1. zincblende CuBr, +1% isotropic strain within the (111) plane: DFT (PBE) lowest zone-center optical phonon frequency (negative if imaginary) 117.4 1/cm
2. rhombohedral NaBiO3 in R3c, #161: DFT (r2SCAN) lowest zone-center optical phonon frequency (negative if imaginary) 151.1 1/cm
3. tetragonal AuGaGeSe4 in I-4, #82: PET-OMat-S+D3(BJ) (machine-learned potential) lowest zone-center optical phonon frequency (negative if imaginary) 37.13 1/cm
4. Ge5STe4 in I4/mmm: PET-MAD-S 1.6 (machine-learned potential) lowest zone-center optical phonon frequency (negative if imaginary) -154.1 1/cm
5. tetragonal KZn2Al2 in I4/mmm, #139: DFT (PBEsol) lowest zone-center optical phonon frequency (negative if imaginary) 73.26 1/cm
6. YbMg2Bi2 in P-3m1: SevenNet-0 (machine-learned potential) lowest zone-center optical phonon frequency (negative if imaginary) 47.84 1/cm
7. hexagonal GaN: DFT (PBEsol) lowest zone-center optical phonon frequency (negative if imaginary) 136.2 1/cm, one-third of the trace of the high-frequency dielectric tensor 5.852, long-wavelength refractive index n_∞ averaged over polarisation directions 2.419; vs measured: electronic permittivity = 5.35 (hexagonal, 298 K), refractive index = 2.4 (wurtzite, at 555 nm, 300 K)
8. rhombohedral BaTiO3 in R3m, #160, +0.8% isotropic strain within the (10-10) plane: rigid-ion Morse (force field) lowest zone-center optical phonon frequency (negative if imaginary) 185.7 1/cm